Computed values

We ran r2SCAN on the point defect Mn_Mo in α-molybdenum ditelluride (1 out of 8) (remark: doubtful: it includes the strain energy of another functional's geometry) and found that its substitution energy is 0.97 eV.
We ran r2SCAN on the point defect As_Si in tantalum disilicide (TaSi2) in P3_112, no. 151 (1 out of 18) and found that its substitution energy is 0.60 eV.